A surface Hf atom (bonded to 3 O, 4 F and H; 2.7 Å below the adsorbate-free surface's top heavy atom) beside intact adsorbed Si2H6 on non-crystalline HfO2 carrying 6.7 fluorine atoms per nm² of surface (coverage 0.84 per nm²) was studied in r²SCAN ΔSCF on r²SCAN+rVV10 geometries (remark: its lab check passed, but had no case like this; one small patch, and a learned potential made the glass; the surface is metastable, as it has a lower form; less sure for a transition metal in a compound), where its binding energy offset of the hafnium 4f7/2 photoemission peak from the substrate's own peak equals 0.86 eV, its initial-state term of ΔE_B(Hf 4f7/2) relative to the substrate line equals 0.71 eV and its core-hole screening contribution to the Hf 4f7/2 BE shift relative to the substrate signal equals 0.15 eV.